Simulation summary

BaSrAu2Sn intermetallic (space group C2) by SCAN+rVV10 (remark: doubtful: it includes the strain energy of another functional's geometry) -> energy relative to the composition-weighted average of Ba2Au2Sn and Sr2Au2Sn in their Immm forms 11.40 meV atom⁻¹